Simulation summary

DFT-r2SCAN run on YHfCu (No. 129) finished: cell volume per atom = 22.2 Å³/atom